DFT results

| Crystal | Space group | System | Method | Remark | Result |
|---|---|---|---|---|---|
| fragmentation of adsorbed SiI4 into adsorbed SiI3 and one iodine adatom on the Si-terminated (112) face of tetragonal MoSi2 with silicon predeposited at an areal density of 7.3 atoms/nm² | - | slab cell with a surface area of 1.24 nm² | optB88-vdW//rev-vdW-DF2 | not checked against measurements; the surface itself rearranges; the layer rearranges into a lower form than its reference; the search may have missed a lower arrangement of the layer | reaction energy E_rxn, non-interacting separate adsorbates -1.24 eV |
| amorphous SiO2 surface with OH at an areal density of 4.1 nm⁻² | - | surface Si atom (bonded to 4 O, and to N of the adsorbate; 1.4 Å below the adsorbate-free surface's top heavy atom) beside intact adsorbed Hf(NEtMe)4, adsorption density 0.69 nm⁻² | HSE06 ΔSCF on r2SCAN+rVV10 geometries | its lab check passed, but had no case like this; one small patch, and a learned potential made the glass; the surface is metastable, as it has a lower form; at best metastable, as a reacted form is lower | BE(Si 2p3/2) relative to E_vac of the surface prior to adsorption (single-line experimental calibration) 108.63 eV; Si 2p3/2 core-level shift with respect to the substrate line -0.29 eV |
| gas-phase reaction HF + SiH3OSiOSiH3 → SiHF(OSiH3)2 | - | second reactant: a molecular model of a twofold Si, which is a silylene; surface modeled: silica | transition-state theory with Eckart tunneling on PW6B95-D3(BJ)//ωB97X-D3(BJ) | not checked against measurements | log10(k∞/cm³ molecule⁻¹ s⁻¹) at 100 °C -21.5; log10(k∞/cm³ molecule⁻¹ s⁻¹) at 200 °C -19.8; log10(k∞/cm³ molecule⁻¹ s⁻¹) at 300 °C -18.6; log10(k∞/cm³ molecule⁻¹ s⁻¹) at 400 °C -17.8 |
| SrPtGe | P213 | r2SCAN structure | r2SCAN + Boltzmann transport with a constant mean free path | not checked against measurements | orbital contribution to the transverse MR ratio (3-axis avg., B·λ = 100 T·nm) 0.97 %; orbital contribution to the transverse MR ratio (3-axis avg., B·λ = 1000 T·nm) 44 %; orbital contribution to the longitudinal magnetoresistance at Bλ = 100 T nm, averaged over x, y and z 0.39 %; orbital contribution to the longitudinal magnetoresistance at Bλ = 1000 T nm, averaged over x, y and z 8.2 % |